Relaxed structures from a DFT study of an In vacancy near the interface of Al2O3 on In0.5Ga0.5As(110)

They can include metastable forms and reference structures, such as a clean host or a free molecule. Learned potentials proposed many of the starting structures, and made any amorphous part.

A periodic cell (Al60As54Ga30H4In23O90, charge +3), relaxed in r2SCAN:
261
Lattice="11.849 0 0 0 12.4576 0 0.4713 -0.3127 30.4117" pbc="T T T"
As 7.363 8.303 0.102
As 1.589 8.117 0.229
As 1.534 12.255 0.362
As 7.866 4.199 0.455
Ga 9.28 2.07 0.692
Ga 8.939 6.539 0.696
Ga 8.945 10.067 0.697
Ga 2.787 5.98 0.766
Ga 2.709 10.168 0.883
As 7.967 12.404 0.973
Ga 2.537 1.902 1.071
As 1.203 4.009 1.307
H 8.758 12.36 2.263
In 0.169 7.97 2.418
In 6.098 8.188 2.389
In 6.153 4.029 2.493
As 10.446 5.893 2.499
As 4.45 1.996 2.575
As 4.495 6.079 2.553
As 4.423 10.187 2.623
In 0.118 12.075 2.553
As 10.371 10.031 2.681
In 5.899 12.314 2.676
As 10.678 1.909 2.889
As 0.783 3.315 3.679
Ga 2.841 1.779 4.455
Ga 9.017 6.087 4.509
As 7.667 3.971 4.624
As 1.671 8.128 4.598
As 7.571 8.116 4.568
Ga 8.975 1.863 4.74
Ga 3.444 6.513 4.665
Ga 3.105 10.141 4.719
Ga 8.932 10.168 4.681
As 1.673 12.102 4.656
As 7.567 12.273 4.715
In 11.794 3.979 6.527
As 4.24 1.949 6.592
In 6.01 3.902 6.65
As 10.284 6.085 6.64
In 6.066 8.127 6.712
In 11.933 8.113 6.695
As 10.308 10.175 6.721
In 11.936 12.216 6.731
In 5.908 12.348 6.743
As 10.331 1.832 6.783
As 4.459 6.025 6.776
As 4.439 10.181 6.773
As 1.613 3.975 8.61
Ga 2.988 1.903 8.737
As 7.573 3.941 8.775
Ga 2.981 6.046 8.771
Ga 8.962 6.007 8.774
As 1.653 8.129 8.771
As 7.622 8.099 8.798
Ga 3.036 10.186 8.814
Ga 8.936 10.208 8.77
As 1.667 12.26 8.804
As 7.555 12.291 8.8
Ga 8.946 1.882 8.869
As 4.343 1.896 10.828
In 11.915 3.946 10.796
As 4.389 6.006 10.794
In 11.888 8.11 10.84
As 4.422 10.174 10.85
As 10.289 10.202 10.828
As 10.314 1.871 10.933
In 5.986 3.925 10.873
As 10.308 6.013 10.854
In 5.986 8.078 10.856
In 5.954 12.296 10.884
In 11.924 12.254 10.892
Ga 8.842 10.203 12.835
As 1.68 3.942 12.893
Ga 3.062 6.002 12.864
Ga 8.909 5.984 12.92
As 1.693 8.092 12.867
As 7.563 8.073 12.942
Ga 3.095 10.149 12.929
As 1.731 12.226 12.932
Ga 3.053 1.879 12.964
Ga 8.916 1.867 13.019
As 7.53 3.934 12.998
As 7.501 12.286 12.994
In 11.796 8.083 14.816
As 10.249 10.174 14.8
In 11.89 12.185 14.923
As 10.433 1.855 15.026
In 11.997 3.965 15.043
As 4.354 6.024 14.963
As 10.303 5.962 14.951
As 4.435 10.143 15.02
As 4.398 1.898 15.107
In 6.006 8.052 15.064
In 5.999 3.946 15.157
In 6.031 12.268 15.236
Ga 2.574 6.325 16.655
Ga 2.72 9.926 16.78
Ga 8.966 10.068 16.898
Ga 2.805 1.967 17.015
As 7.931 3.706 17.04
As 1.668 12.22 16.972
As 7.912 -0.17 17.106
Ga 9.017 5.92 17.069
As 1.056 8.165 17.082
As 7.576 7.959 17.197
As 1.496 4.165 17.292
Ga 9.703 1.763 17.431
O 3.565 6.698 18.241
H 3.492 9.518 18.186
H 7.164 3.8 18.339
O 10.377 10.039 18.264
O 10.873 2.896 18.49
O 3.419 1.513 18.886
O 9.98 5.581 18.855
O 10.467 0.571 18.971
O 5.005 4.165 19.109
Al 11.382 4.524 19.155
Al 11.027 11.416 19.164
Al 2.145 0.19 19.319
Al 3.848 5.422 19.399
Al 3.881 8.047 19.368
Al 7.085 8.539 19.63
O 5.285 9.16 19.554
Al 9.791 9.183 19.731
O 8.098 9.976 19.657
O 0.815 11.255 19.768
O 8.809 7.751 19.853
Al 11.197 1.899 19.994
Al 4.041 2.785 19.962
O 6.32 11.71 19.991
O 2.813 4.203 20.209
O 3.263 11.324 20.188
O 1.132 1.425 20.269
Al 9.012 6.117 20.252
O 2.301 8.426 20.287
Al 4.945 10.713 20.347
O 5.961 2.393 20.404
Al 6.263 4.115 20.376
O 0.696 5.749 20.386
O 4.576 6.7 20.409
O 7.365 5.482 20.497
Al 1.936 10.161 20.53
O 11.319 8.624 20.663
O 10.117 10.84 20.739
Al 6.354 0.777 20.777
O 10.943 3.668 20.766
Al 8.165 11.284 20.77
Al 0.815 7.461 20.867
O 8.092 0.62 21.092
O 6.767 8.042 21.394
Al 1.698 4.701 21.49
O 3.582 2.223 21.646
Al 5.927 6.452 21.554
O 10.687 1.24 21.672
Al 1.895 1.864 21.794
O 5.434 4.633 21.866
O 9.839 6.023 21.866
Al 11.229 10.039 21.968
O 5.277 0.48 22.078
O 5.04 10.277 22.101
Al 9.037 1.494 22.248
O 1.241 10.041 22.151
Al 10.208 4.295 22.254
O 7.799 10.582 22.393
O 1.174 3.282 22.509
O 8.757 3.225 22.627
Al 6.51 9.333 22.558
O 2.656 5.528 22.713
O 0.598 7.145 22.688
O 1.451 0.585 22.963
Al 4.846 2.046 22.991
Al 10.656 7.24 22.994
Al 11.502 0.497 23.053
O 5.205 6.71 23.132
O 10.458 8.969 23.17
Al 4.365 5.126 23.332
O 11.071 11.322 23.294
Al 4.791 11.681 23.251
O 8.963 0.519 23.724
O 11.161 4.489 23.707
Al 2 9.741 23.72
O 2.917 8.258 23.839
O 6.47 2.037 23.903
Al 1.992 6.702 23.912
O 4.303 3.498 24.02
Al 7.984 11.466 23.967
Al 7.605 3.38 24.14
O 3.255 10.959 24.14
O 4.106 0.819 24.15
O 6.188 8.819 24.188
O 6.282 11.762 24.213
O 11.207 1.652 24.346
Al 0.483 3.091 24.273
Al 4.565 7.741 24.397
Al 2.371 0.673 24.492
O 10.155 6.808 24.625
Al 10.746 10.119 24.6
O 6.902 4.82 24.695
O 3.663 6.105 24.913
O 0.728 9.769 24.914
O 2.08 2.344 24.977
O 8.895 10.352 24.97
Al 9.545 1.364 25.236
Al 6.031 0.739 25.303
Al 11.256 5.436 25.253
O 8.848 3 25.362
O 0.949 6.466 25.402
Al 3.74 2.883 25.567
O 12.083 3.923 25.837
Al 6.595 8.599 25.91
O 2.115 -0.093 26.049
O 7.75 0.544 25.987
Al 3.364 11.106 25.967
O 7.563 7.097 26.087
O 4.854 8.277 26.119
Al 9.313 7.128 26.17
Al 6.877 5.402 26.326
O 4.956 11.568 26.346
O 5.018 1.87 26.358
O 10.809 10.404 26.382
O 3.042 4.083 26.726
Al 3.838 5.707 26.651
O 10.262 5.756 26.776
O 2.551 9.805 26.833
Al 0.688 10.028 26.77
Al 9.021 10.192 26.805
O 10.162 1.51 26.875
O 7.17 9.912 26.945
Al 9.027 3.128 27.163
Al 1.359 3.752 27.161
O 5.416 5.565 27.153
Al 1.225 6.88 27.159
O 9.489 8.462 27.307
O 2.94 7.05 27.442
O 7.774 4.384 27.504
Al 3.772 8.653 27.504
O 12.199 8.351 27.597
Al 5.781 10.812 27.723
Al 1.799 0.431 27.791
Al 7.936 0.409 27.754
O 1.009 2.113 27.865
O 0.812 5.303 27.984
O 0.533 11.58 27.958
O 9.122 11.559 28.017
Al 4.968 1.295 28.124
Al 11.136 1.958 28.245
O 6.303 -0.044 28.341
O 8.105 2.055 28.291
O 10.435 3.595 28.336
O 3.389 0.663 28.361
Al 10.907 5.29 28.361
O 4.762 9.647 28.503
Al 10.714 8.329 28.629
Al 10.775 11.577 28.817
Al 7.006 3.373 28.861
O 5.473 2.667 29.025
O 10.561 6.682 29.37
O 10.777 0.828 29.537
O 10.633 9.89 29.511
H 3.922 5.099 29.88

A periodic cell (Al60As54Ga30H4In23O90, charge +3), relaxed in r2SCAN:
261
Lattice="11.849 0 0 0 12.4576 0 0.4713 -0.3127 30.4117" pbc="T T T"
As 7.338 8.302 0.116
As 1.588 8.302 0.196
As 7.84 4.206 0.4
As 1.54 12.292 0.366
Ga 9.165 2.028 0.603
Ga 2.94 6.388 0.69
Ga 8.923 6.547 0.695
Ga 8.924 10.073 0.67
Ga 2.738 10.286 0.949
As 7.867 12.375 0.877
Ga 2.385 1.687 1.613
H 8.699 12.368 2.142
As 0.754 3.506 2.282
In 6.129 4.097 2.423
In 6.112 8.223 2.433
As 10.439 5.934 2.497
In 0.168 8.012 2.463
As 10.638 1.998 2.637
As 4.476 6.145 2.551
In 0.071 12.135 2.555
As 4.495 2.03 2.716
As 10.366 10.066 2.652
As 4.434 10.224 2.669
In 5.919 12.338 2.698
As 1.701 3.908 4.538
Ga 9.034 6.141 4.52
As 7.637 4.058 4.585
Ga 3.066 6.072 4.595
As 1.711 8.136 4.588
As 7.59 8.165 4.598
As 1.719 12.297 4.64
Ga 9.027 2.015 4.676
Ga 3.063 10.215 4.732
Ga 8.962 10.213 4.682
As 7.658 12.353 4.674
Ga 3.15 1.904 4.802
In 11.88 4.006 6.628
In 6.061 3.981 6.691
As 4.401 6.013 6.676
As 10.309 6.087 6.658
In 5.997 8.099 6.677
In 11.943 8.126 6.653
As 10.354 10.216 6.71
In 0.109 12.285 6.706
As 4.473 1.899 6.84
As 10.35 1.9 6.751
As 4.455 10.217 6.757
In 6.072 12.287 6.772
As 1.65 3.974 8.715
Ga 3.03 6.034 8.742
As 1.685 8.127 8.731
Ga 3.02 1.906 8.839
Ga 8.982 1.898 8.837
As 7.627 3.976 8.795
Ga 8.99 6.049 8.771
As 7.612 8.116 8.751
Ga 3.053 10.197 8.8
Ga 8.987 10.191 8.769
As 1.684 12.277 8.795
As 7.641 12.274 8.848
In 11.938 3.957 10.849
As 4.418 6.03 10.784
In 6.02 8.097 10.835
In 11.947 8.107 10.816
As 4.437 10.185 10.841
As 10.334 10.186 10.827
As 4.386 1.904 10.896
As 10.339 1.881 10.92
In 6.015 3.946 10.869
As 10.339 6.035 10.854
In 5.982 12.294 10.884
In 11.942 12.257 10.881
Ga 8.875 10.197 12.822
As 1.707 3.945 12.926
Ga 3.092 6.002 12.854
Ga 8.934 5.995 12.907
As 1.724 8.095 12.86
As 7.582 8.081 12.931
Ga 3.116 10.153 12.921
As 1.75 12.232 12.925
Ga 3.077 1.879 13
Ga 8.937 1.867 12.998
As 7.557 3.943 12.994
As 7.532 12.281 12.988
In 11.818 8.085 14.799
As 10.268 10.18 14.794
As 10.319 5.971 14.943
In 11.908 12.187 14.91
As 10.455 1.86 15.01
As 4.376 6.03 14.953
In 6.022 8.058 15.046
As 4.449 10.148 15.014
As 4.424 1.901 15.126
In 6.019 3.952 15.146
In 12.011 3.975 15.053
In 6.048 12.264 15.221
Ga 2.587 6.327 16.636
Ga 2.728 9.931 16.768
Ga 8.978 10.055 16.883
Ga 2.818 1.974 17.012
As 7.947 3.706 17.03
As 1.682 12.226 16.958
As 7.944 -0.174 17.063
Ga 9.031 5.923 17.054
As 1.068 8.169 17.068
As 7.584 7.957 17.181
As 1.51 4.173 17.294
Ga 9.721 1.773 17.408
O 3.575 6.709 18.221
H 3.494 9.527 18.18
O 10.387 10.042 18.247
H 7.197 3.789 18.341
O 10.885 2.908 18.469
O 9.989 5.593 18.837
O 10.471 0.581 18.946
O 3.424 1.517 18.878
O 5.009 4.172 19.089
Al 11.392 4.536 19.14
Al 11.029 11.426 19.144
Al 2.147 0.197 19.304
Al 3.884 8.056 19.35
Al 3.852 5.431 19.377
O 5.291 9.165 19.531
Al 7.089 8.545 19.609
O 8.101 9.984 19.63
Al 9.794 9.192 19.713
O 8.813 7.761 19.837
O 0.815 11.265 19.754
Al 4.044 2.796 19.946
Al 11.197 1.91 19.972
O 6.318 11.718 19.961
O 1.13 1.436 20.246
O 2.818 4.214 20.192
Al 9.014 6.125 20.23
O 3.262 11.329 20.169
O 2.303 8.433 20.27
Al 4.945 10.719 20.32
O 5.957 2.402 20.391
Al 6.267 4.123 20.355
O 0.697 5.756 20.366
O 4.577 6.707 20.391
O 7.367 5.492 20.473
Al 1.936 10.167 20.512
O 11.32 8.632 20.644
O 10.939 3.678 20.746
O 10.116 10.85 20.717
Al 8.161 11.293 20.743
Al 6.345 0.782 20.753
Al 0.816 7.468 20.845
O 8.084 0.629 21.063
O 6.769 8.049 21.373
Al 1.701 4.711 21.47
Al 5.928 6.46 21.532
O 10.679 1.25 21.644
O 3.575 2.234 21.626
Al 1.888 1.877 21.77
O 5.441 4.641 21.847
O 9.836 6.032 21.843
Al 11.228 10.05 21.947
O 5.259 0.481 22.047
O 1.238 10.048 22.131
O 5.035 10.278 22.073
Al 9.027 1.507 22.216
Al 10.199 4.303 22.23
O 7.795 10.591 22.365
O 1.17 3.294 22.487
Al 6.507 9.341 22.533
O 8.743 3.238 22.598
O 2.657 5.537 22.691
O 0.594 7.151 22.666
O 1.44 0.597 22.934
Al 11.492 0.508 23.026
Al 4.836 2.048 22.966
Al 10.652 7.251 22.967
O 5.203 6.719 23.109
O 10.453 8.979 23.147
Al 4.779 11.681 23.222
Al 4.369 5.132 23.311
O 11.068 11.331 23.273
O 8.955 0.529 23.69
O 11.152 4.495 23.683
Al 1.991 9.746 23.701
O 2.909 8.263 23.816
O 6.457 2.04 23.871
Al 1.987 6.708 23.887
Al 7.976 11.479 23.938
O 4.289 3.502 23.994
O 4.094 0.82 24.124
Al 7.58 3.39 24.11
O 3.248 10.961 24.116
Al 0.474 3.1 24.248
O 6.178 8.831 24.163
O 6.273 11.768 24.176
O 11.194 1.665 24.315
Al 4.558 7.752 24.368
Al 2.358 0.681 24.461
O 10.145 6.815 24.595
Al 10.74 10.129 24.578
O 6.859 4.821 24.673
O 3.661 6.112 24.889
O 0.717 9.768 24.893
O 8.891 10.366 24.939
O 2.069 2.35 24.955
Al 9.527 1.378 25.198
Al 11.247 5.444 25.226
Al 6.007 0.735 25.277
O 8.83 3.015 25.326
O 0.943 6.472 25.377
Al 3.727 2.891 25.542
O 12.073 3.932 25.813
O 7.735 0.551 25.949
Al 6.581 8.609 25.883
Al 3.352 11.123 25.944
O 2.078 -0.097 26.005
O 7.545 7.102 26.054
Al 9.296 7.132 26.134
O 4.842 8.278 26.091
O 5.002 1.877 26.329
Al 6.852 5.414 26.301
O 4.953 11.576 26.301
O 10.802 10.419 26.363
Al 3.828 5.717 26.623
O 3.03 4.094 26.703
O 10.245 5.762 26.744
Al 0.68 10.034 26.747
O 10.146 1.526 26.834
O 2.542 9.815 26.805
Al 9.006 10.202 26.77
O 7.158 9.922 26.912
Al 9.014 3.143 27.126
Al 1.347 3.762 27.138
Al 1.212 6.887 27.133
O 5.401 5.581 27.154
O 9.473 8.469 27.266
O 2.929 7.056 27.426
O 7.765 4.4 27.465
Al 3.762 8.664 27.474
O 12.187 8.357 27.573
Al 1.782 0.438 27.748
Al 7.917 0.422 27.716
Al 5.77 10.826 27.689
O 0.994 2.121 27.843
O 0.53 11.582 27.949
O 0.794 5.313 27.96
O 9.1 11.57 27.975
Al 4.943 1.306 28.101
Al 11.117 1.962 28.206
O 8.087 2.07 28.248
O 6.287 -0.029 28.306
O 3.38 0.621 28.288
O 10.424 3.603 28.308
Al 10.885 5.303 28.33
O 4.759 9.655 28.465
Al 10.69 8.336 28.593
Al 6.984 3.391 28.813
Al 10.751 11.578 28.77
O 5.447 2.697 28.97
O 10.548 6.696 29.34
O 10.742 0.824 29.484
O 10.607 9.896 29.475
H 3.284 4.833 30.167

A periodic cell (Al60As54Ga30H4In23O90, charge +1), relaxed in r2SCAN:
261
Lattice="11.849 0 0 0 12.4576 0 0.4713 -0.3127 30.4117" pbc="T T T"
As 1.551 8.24 0.216
As 7.479 8.181 0.222
As 7.88 4.136 0.413
As 1.474 12.209 0.374
Ga 9.055 6.384 0.692
Ga 8.956 10.043 0.715
Ga 9.133 1.893 0.759
As 7.736 12.285 0.786
Ga 2.744 10.167 0.925
Ga 2.555 6.115 1.011
Ga 2.962 1.285 1.229
H 8.53 12.279 2.079
As 0.83 4.603 2.159
In 6.196 4.3 2.445
In 6.127 8.235 2.467
In 0.26 8.318 2.511
In 11.854 0.019 2.628
As 10.68 6.115 2.587
As 4.451 6.233 2.591
As 4.438 10.256 2.648
As 4.524 2.179 2.699
As 10.546 2.264 2.686
As 10.402 10.282 2.67
In 5.9 12.381 2.716
As 1.69 4.271 4.479
As 1.718 -0.035 4.635
Ga 9.005 1.926 4.561
As 7.653 4.038 4.615
Ga 9.099 6.061 4.643
As 7.701 8.154 4.568
As 1.767 8.264 4.648
Ga 2.989 2.104 4.71
Ga 3.206 6.235 4.707
Ga 3.084 10.343 4.737
Ga 8.978 10.27 4.687
As 7.578 12.345 4.715
In 11.909 4.088 6.612
In 0.114 -0.031 6.725
As 10.326 2.005 6.68
As 4.412 2.072 6.739
In 6.073 4.11 6.724
As 10.37 6.183 6.739
In 6.109 8.235 6.686
In 0.12 8.259 6.692
As 4.484 10.313 6.741
As 10.371 10.337 6.715
In 6.005 -0.023 6.804
As 4.488 6.185 6.775
As 1.677 4.102 8.708
As 1.719 -0.057 8.787
As 7.641 -0.029 8.839
Ga 3.05 2.043 8.825
Ga 9.023 2.032 8.804
As 7.651 4.096 8.812
Ga 3.053 6.176 8.787
Ga 9.006 6.177 8.825
As 1.695 8.252 8.779
As 7.665 8.26 8.785
Ga 3.078 10.313 8.78
Ga 9.008 10.349 8.786
As 4.445 6.163 10.815
As 4.475 10.326 10.798
As 10.352 10.344 10.844
In 6.028 -0.026 10.918
In 11.972 -0.045 10.878
As 4.422 2.033 10.892
As 10.364 2.029 10.883
In 6.042 4.092 10.897
In 11.974 4.093 10.855
As 10.374 6.171 10.89
In 6.041 8.234 10.852
In 11.957 8.266 10.876
As 1.757 -0.083 12.929
As 1.754 4.096 12.926
Ga 3.1 6.176 12.873
As 7.606 8.231 12.948
As 1.751 8.262 12.911
Ga 3.152 10.325 12.866
Ga 8.9 10.359 12.851
As 7.579 -0.005 13.016
Ga 3.102 2.011 13.01
Ga 8.974 2.036 12.962
As 7.596 4.112 13.009
Ga 8.986 6.171 12.959
In 11.844 -0.111 14.865
In 11.934 8.328 14.944
As 10.257 10.294 14.854
As 4.566 10.393 14.877
As 10.45 2.052 14.956
In 12.037 4.104 15.027
As 4.368 6.168 14.979
As 10.426 6.173 14.986
In 5.994 8.218 15.04
As 4.442 2.001 15.145
In 5.989 4.089 15.125
In 6.223 -0.003 15.315
Ga 2.605 6.466 16.691
Ga 3.007 10.315 16.737
As 1.599 -0.086 16.92
Ga 8.921 10.276 16.926
Ga 2.792 2.033 17.009
As 7.912 3.85 16.972
Ga 9.013 6.039 16.998
As 7.571 8.077 17.161
As 1.367 8.49 17.151
Ga 9.566 1.793 17.27
As 1.495 4.264 17.313
As 7.809 -0.007 17.44
H 3.966 10.431 17.992
H 7.17 3.979 18.287
O 3.586 6.641 18.325
O 10.336 9.98 18.282
O 10.796 2.798 18.429
O 9.976 5.538 18.836
O 3.404 1.445 18.886
O 10.46 0.466 19.043
O 4.988 4.061 19.127
Al 11.326 4.411 19.053
Al 10.993 11.334 19.198
Al 2.109 0.135 19.279
Al 3.796 5.279 19.393
Al 3.869 7.843 19.578
Al 7.046 8.441 19.606
O 5.169 9.022 19.576
Al 9.748 9.095 19.721
O 8.057 9.868 19.686
O 0.801 11.171 19.729
Al 11.161 1.807 19.946
O 8.767 7.655 19.857
Al 4.034 2.674 19.977
O 6.276 11.555 20.066
O 2.788 4.075 20.231
Al 9.006 6.023 20.235
O 1.106 1.355 20.258
Al 4.863 10.607 20.329
O 3.209 11.284 20.258
O 5.943 2.29 20.402
Al 6.253 4.007 20.381
O 0.732 5.708 20.429
O 2.308 8.368 20.356
O 7.355 5.381 20.525
O 4.528 6.49 20.52
Al 1.897 10.109 20.542
Al 6.327 0.667 20.747
O 10.939 3.6 20.714
O 11.285 8.527 20.681
O 10.079 10.736 20.766
Al 8.115 11.192 20.767
Al 0.801 7.395 20.907
O 8.055 0.519 21.108
O 6.707 7.941 21.383
Al 1.677 4.615 21.492
Al 5.95 6.314 21.595
O 10.672 1.193 21.686
O 3.561 2.127 21.664
Al 1.868 1.778 21.777
O 5.463 4.487 21.916
O 9.829 5.934 21.859
Al 11.181 9.946 21.979
O 5.272 0.407 22.084
O 4.987 10.177 22.106
Al 9.014 1.405 22.233
Al 10.211 4.199 22.218
O 1.191 9.961 22.157
O 7.768 10.477 22.4
O 1.152 3.192 22.513
Al 6.466 9.244 22.542
O 8.745 3.142 22.608
O 2.635 5.429 22.732
O 0.579 7.084 22.728
Al 11.478 0.415 23.046
O 1.426 0.5 22.955
Al 4.836 1.965 22.985
Al 10.631 7.154 22.99
O 5.21 6.589 23.166
O 10.424 8.881 23.193
Al 4.773 11.6 23.236
Al 4.343 5.02 23.336
O 11.044 11.239 23.307
O 8.938 0.433 23.717
O 11.139 4.391 23.694
Al 1.972 9.653 23.714
O 2.902 8.172 23.838
O 6.458 1.962 23.905
Al 1.974 6.612 23.922
O 4.279 3.405 24.036
Al 7.963 11.375 23.953
Al 7.601 3.301 24.117
O 3.215 10.886 24.132
O 4.094 0.735 24.154
O 6.154 8.73 24.181
O 6.262 11.678 24.21
Al 0.463 2.992 24.265
O 11.19 1.553 24.356
Al 4.544 7.643 24.401
Al 2.355 0.569 24.477
O 10.128 6.708 24.617
Al 10.728 10.038 24.61
O 6.904 4.738 24.684
O 3.63 6.019 24.924
O 0.708 9.678 24.92
O 2.056 2.239 24.983
O 8.879 10.276 24.974
Al 9.523 1.273 25.226
Al 11.234 5.339 25.237
Al 6.023 0.671 25.278
O 8.839 2.916 25.347
O 0.926 6.372 25.408
Al 3.712 2.777 25.567
O 12.063 3.83 25.827
Al 6.568 8.51 25.9
O 2.088 -0.189 26.041
O 7.729 0.472 25.978
Al 3.337 11.011 25.959
O 7.539 7.01 26.079
O 4.835 8.172 26.125
Al 9.29 7.031 26.16
Al 6.857 5.314 26.311
O 4.93 11.456 26.334
O 5.01 1.785 26.351
O 10.793 10.313 26.397
O 3.018 3.981 26.729
Al 3.813 5.606 26.654
O 10.236 5.655 26.762
O 2.536 9.703 26.828
Al 0.676 9.927 26.774
Al 8.993 10.094 26.798
O 10.132 1.416 26.871
O 7.147 9.815 26.937
Al 9.009 3.04 27.148
O 5.396 5.455 27.146
Al 1.333 3.647 27.155
Al 1.206 6.78 27.16
O 9.469 8.363 27.299
O 7.766 4.308 27.483
O 2.921 6.95 27.457
Al 3.756 8.558 27.514
O 12.178 8.251 27.593
Al 7.917 0.332 27.743
Al 5.761 10.723 27.71
Al 1.784 0.342 27.781
O 0.975 2.013 27.867
O 0.791 5.201 27.976
O 0.54 11.471 27.963
O 9.086 11.467 27.986
Al 4.959 1.216 28.107
O 6.281 -0.128 28.321
O 3.384 0.57 28.327
Al 11.098 1.845 28.257
O 8.074 1.983 28.274
O 10.42 3.495 28.326
Al 10.887 5.187 28.336
O 4.755 9.556 28.5
Al 10.691 8.241 28.629
Al 6.988 3.315 28.847
Al 10.746 11.479 28.765
O 5.465 2.582 29.019
O 10.577 6.58 29.354
O 10.745 0.685 29.511
O 10.614 9.813 29.488
H 3.386 4.89 30.192
